With r²SCAN, we obtain for In diffusion by exchange with a vacancy in hexagonal NbSi$_{2}$ [P6$_{2}$22, no. 180] (on the Si sublattice, in a pair with one Si vacancy) (remark: not checked against measurements; activation energies built on it missed their lab check) a migration barrier E$_{m}$ (∥ [001]) of 0.95 eV, an upper bound on the barrier to 3D long-range migration, E$_{m}$ of 1.00 eV and an energy of the highest solute–vacancy exchange transition state above the lowest-energy solute–vacancy pair of 0.57 eV. With PBEsol on HSE06 geometries, we obtain for the complex formed by Pt on a lattice site and interstitial Li in Si (charge -1, spin 1, about Cs symmetry, nucleus: Pt with 4 Si at 2.32 to 2.35 Å and 1 Li at 2.45 Å, part of the defect and with the most spin) (remark: transition-metal guests' couplings missed their lab check; the ground state is unsure; sensitive to the k-mesh; much of the isotropic part may be the PAW potential's error; rough, as it's sensitive to the k-mesh; the orbital term is left out, and may be large) a ¹⁹⁵Pt isotropic hyperfine constant of 39.3 MHz. Calculations on Be replacing Si in 4H-CSi [P6$_{3}$mc, no. 186] (4H polytype, charge 0, spin 1, on the hexagonal site of Si, about Cs symmetry, nucleus: C with 1 Be at 1.85 Å and 3 Si at 1.86 to 1.88 Å, 3.14 Å from the atom with the most spin) with HSE yield an isotropic ¹³C hyperfine coupling constant of 17.1 MHz, an anisotropic ¹³C HFC A$_{aniso}$ (A∥ = A$_{iso}$ + 2A_aniso) of 9.39 MHz, a net spin within the atom's Voronoi cell of 0.215 electrons, a s-orbital spin population in the atom's PAW sphere of 0.009 electrons and a site-projected net spin of p character (PAW sphere) of 0.126 electrons. With r²SCAN, we obtain for interstitial Na near the interface of SiO2 on Si3N4 (4.4 Å into the amorphous Si3N4 from interface 2, bonded to 4 N at charge +1, bonded to 4 N at charge -1) (remark: one site in one model; the same calculation in HSE06 missed its lab check) an effective U for charge state 0 of -1.15 eV. With rev-vdW-DF2, we obtain for the dissociation of adsorbed HfHF into adsorbed HfH and F on the Hf/N-terminated HfN(100) surface (remark: this method missed its lab check) an activation energy from the adsorbed reactant of 1.55 eV. Calculations on a Zn atom (bonded to 4 O at 1.92 to 2.03 Å) in a-In–Ga–Zn–O with cation ratio In:Ga:Zn = 10:1:1 (quenched sample no. 5, free of defects) with r²SCAN with semicore states (remark: such values missed their lab check; a learned potential made the glass) yield a ⁶⁷Zn NMR quadrupolar coupling parameter C_Q of 20.2 MHz. With LAK on r²SCAN geometries, we obtain for a Zn atom (bonded to 4 O at 1.94 to 2.04 Å) (the higher in coupling of 2 such) in amorphous oxide of Ga and Zn in the atomic ratio 1:5 (quenched sample no. 6, free of defects) (remark: such values missed their lab check; a learned potential made the glass) a ⁶⁷Zn NMR quadrupolar coupling parameter C_Q of 16.5 MHz. With optB88-vdW//rev-vdW-DF2, we obtain for the reaction cyclo[CCHCHCHCH]* + O* → cyclo[CCCHCHCH]* + OH* on Rh(100) (remark: not checked against measurements) a ΔE$_{r}$ (each adsorbed species calculated separately) of 0.08 eV. With HSE06 ΔSCF, we obtain for a Si atom (bonded to 1 H at 1.47 Å, 1 N at 1.71 Å and 2 Si at 2.33 to 2.35 Å; bonded to the added H; 1.2 Å into the Si from the interface) at interstitial H (charge -1; 0.1 Å into the amorphous Si4O5N2 from the interface) in a stack of Si$_{4}$O$_{5}$N$_{2}$/Si(001) stack (remark: atoms' shifts narrowly missed their lab check; one small model of the interface; the frozen core made Si's shifts 12% too large in test molecules) a Si 2p binding energy shift with respect to the average in the interior of defect-free silicon of 0.04 eV. Calculations on N replacing O in ordered Hf$_{0.5}$Zr$_{0.5}$O$_{2}$ [Pc, no. 7] (O site, 2 Hf + 1 Zr neighbours at a mean 2.11 Å, net moment 1 μB at charge +2 and 0 μB at charge +1, metastable form at charge +2) with HSE (remark: the host also self-traps holes; from an extrapolated curve; such barriers missed their lab check, and real ones can be far lower) yield a classical h⁺ capture barrier (CCD curve crossing, q$_{initial}$ = +1) of 0.02 eV. With HISS, we obtain for Rh on Sn's site in rutile SnO2 [P42/mnm] (net spin 1 μB at charge 0 and 0 μB at charge -1) (remark: such values missed their lab check) a reorganization energy in charge state 0, from the optimized geometry of charge state -1 of 0.76 eV, a Huang-Rhys parameter for charge state 0, from the relaxed geometry of charge state -1 of 11, an effective mode energy in charge state 0, one-dimensional 0/-1 configuration coordinate of 63 meV, a reorganization energy in charge state -1, from the optimized geometry of charge state 0 of 0.78 eV, a Huang-Rhys parameter for charge state -1, from the relaxed geometry of charge state 0 of 11 and an effective mode energy in charge state -1, one-dimensional 0/-1 configuration coordinate of 64 meV. Calculations on interstitial O in amorphous Ga-Zn oxide (Ga:Zn = 1:1) (at a site where it rests at charge 0 as a peroxide ion, with O bonded to Ga at 1.93 Å, Zn at 2.02 Å, and O bonded to Zn at 1.96 Å, Zn at 1.96 Å) with HISS (remark: a learned potential made the glass; not checked against measurements, and a related check on crystals missed; one site in one model; may include the glass's own relaxation) yield a (0/2−) charge transition level below the CBM of 1.80 eV and a (0/2−) charge transition level above the VBM of 2.27 eV. With PBEsol ΔSCF on r²SCAN+rVV10 geometries, we obtain for a surface O atom (bonded to Al, and to Ti of the adsorbate; 0.1 Å below the adsorbate-free surface's top heavy atom) beside the adsorbed product of the step O-H* + TiCl4 → O-TiCl3* + HCl on amorphous Al$_{2}$O$_{3}$ surface with OH at an areal density of 7.2 nm⁻² (adsorbate coverage of 0.90 per nm²) (remark: its lab check passed, but had no case like this; one small patch, and a learned potential made the glass; the surface is metastable, as it has a lower form; the product may have lower forms) an O 1s BE (vs. E$_{vac}$ of the adsorbate-free surface, one-point calibration to experiment) of 536.03 eV and a XPS chemical shift of O 1s from the substrate component of -0.02 eV. Calculations on H$_{3}$O⁺-mediated acid hydrolysis of GeH$_{3}$-H at the germanium–hydrogen bond in aqueous media (reactants plus 3 explicit H2O, etchant conc. 1 M, direct non-adduct route) with DLPNO-CCSD(T)/CBS//B3LYP-D4 plus ωB97M-V/SMD solvation (remark: this method missed its lab check; ωB97M-V's barriers for Ge and SiGe are far above those from measured etch rates) yield a Δ‡G at 25 °C (greatest increase from the reactants or any preceding local minimum) of 154.8 kJ/mol and a log10 of the Eyring rate constant per bond (s⁻¹) at 25 °C and 1 M etchant of -14.3. With r²SCAN+rVV10, we obtain for the ligand transfer F* + B(CH3)3 → CH3* + BF(CH3)2, which hands CH3 to a top La atom (originally bonded to 9 F) on (0001) LaF$_{3}$ (1.33 nm² supercell) (remark: not checked against measurements) a ΔE$_{ads}$ before reaction (negative if bound) of -0.73 eV, a reaction energy ΔE = E(separated products) − E(separated reactants) of 1.41 eV, an energy of reaction from the isolated reactants to the adsorbed products, without desorption of 0.85 eV and a product desorption energy of 0.55 eV. With r²SCAN, we obtain for an N vacancy near the interface of Al2O3 on GaN(0001) (3.5 Å into the GaN from interface 2, the N face, (000-1), of GaN against Al2O3, total charge +2, reaction: H in the N vacancy → the vacancy + H on a nearby anion) (remark: one path at one site in one model; not checked against measurements) an activation energy of the forward reaction of 2.37 eV, an E$_{TS}$ − E$_{FS}$ of 1.29 eV and a reaction energy of 1.09 eV.